Calculated properties

## Rb2PaNpSe4 in P2/m, #10
r2SCAN+rVV10 results
absolute local spin moment on Pa including SOC: 1.21 μ_B
absolute local spin moment on Np including SOC: 3.67 μ_B

## Pb2NiTeO6 in Fm-3m, #225
r2SCAN+U results
absolute local spin moment on Ni including SOC: 1.72 μ_B

## SrNpIrO6 in P-31c
r2SCAN+U results
absolute local spin moment on Np including SOC: 1.07 μ_B
absolute local spin moment on Ir including SOC: 0.41 μ_B

## BaSr2Y2Cu2PtO10 in Cm, #8
r2SCAN+U results
absolute local spin moment on Cu including SOC: 0.64 μ_B

## LaMnPoO6 in C2/c, #15
r2SCAN+U results
absolute local spin moment on Mn including SOC: 3.34 μ_B

## UNb3O10 in Fddd
r2SCAN+U results
absolute local spin moment on U including SOC: 0.72 μ_B
total ms (with SOC): 0.94 μB per formula unit

## Mn2HfSe6 in C2/m
r2SCAN+rVV10 results
absolute local spin moment on Mn including SOC: 3.23 μ_B

## iron(II) iodide in C2/m, #12
r2SCAN+U+rVV10 results
absolute local spin moment on Fe including SOC: 3.63 μ_B

## Au2PuBr6 in C2/c, #15
r2SCAN+rVV10 results
absolute local spin moment on Pu including SOC: 3.91 μ_B

## Ni2CoPdTe6 in R3, #146
r2SCAN meta-GGA results
absolute local spin moment on Co including SOC: 0.69 μ_B

## MgUF5 in C2/c, #15
r2SCAN+U results
absolute local spin moment on U including SOC: 2.34 μ_B
total ms (with SOC): 2.90 μB per formula unit

## NaNpO2(AsO4) in P-1, #2
r2SCAN+U results
absolute local spin moment on Np including SOC: 0.74 μ_B
total ms (with SOC): 0.93 μB per formula unit

## CuUCl6 in Cm, #8
r2SCAN+rVV10 results
absolute local spin moment on U including SOC: 1.02 μ_B

## YTaFe4 in F-43m, #216
r2SCAN meta-GGA results
absolute local spin moment on Y including SOC: 0.36 μ_B
absolute local spin moment on Ta including SOC: 1.05 μ_B
absolute local spin moment on Fe including SOC: 2.53 μ_B
total ms (with SOC): 7.37 μB per formula unit

## MnAu6Al2 in C2/m, #12
r2SCAN meta-GGA results
absolute local spin moment on Mn including SOC: 4.16 μ_B

## PdCrIrO6 in P-31c
r2SCAN meta-GGA results
absolute local spin moment on Cr including SOC: 1.89 μ_B
absolute local spin moment on Ir including SOC: 0.43 μ_B
total ms (with SOC): 1.15 μB per formula unit

## Th2PaPuSe4 in P2/m
r2SCAN+rVV10 results
absolute local spin moment on Pa including SOC: 0.76 μ_B
absolute local spin moment on Pu including SOC: 4.84 μ_B

## TiAu3Zn2 in P4/mmm, #123
r2SCAN meta-GGA results
absolute local spin moment on Ti including SOC: 0.78 μ_B

## Tl2FeCrF6 in I4/mmm, #139
r2SCAN+U results
absolute local spin moment on Fe including SOC: 3.41 μ_B
absolute local spin moment on Cr including SOC: 3.11 μ_B

## AlAm3O6 in Cmc21, #36
r2SCAN meta-GGA results
absolute local spin moment on Am including SOC: 5.19 μ_B
total ms (with SOC): 17.54 μB per formula unit

## NiPt12Ga3 in P4/mmm, #123
r2SCAN meta-GGA results
absolute local spin moment on Ni including SOC: 1.11 μ_B

## Cd2FeIrO6 in P21/c, #14
r2SCAN+U results
absolute local spin moment on Fe including SOC: 3.93 μ_B
absolute local spin moment on Ir including SOC: 0.64 μ_B

## FrCuAlF6 in Imma, #74
r2SCAN meta-GGA results
absolute local spin moment on Cu including SOC: 0.78 μ_B

## Ba4LuRe2O12 in R-3m
r2SCAN meta-GGA results
absolute local spin moment on Re including SOC: 0.19 μ_B
total ms (with SOC): 0.92 μB per formula unit